First-principles data

crystal & space group & system & theory & dNN(He) at the dislocation core [angstrom] & Löwdin charge on He at the dislocation core [e] & separation between the most favourable binding site and the centre of the dislocation core [angstrom] & ΔV/V (Voronoi) of its most favorable site in the clean core [%] \\
\hline
Cu & Fm-3m & helium interstitial at the 60-degree dislocation with a 1/2⟨110⟩ Burgers vector, 1/2⟨110⟩(111) slip system, dislocation line along ⟨110⟩, one defect every 7.6 Å along the dislocation & GGA-PBEsol & 1.78 & 0.06 & 2.5 & 3.7 \\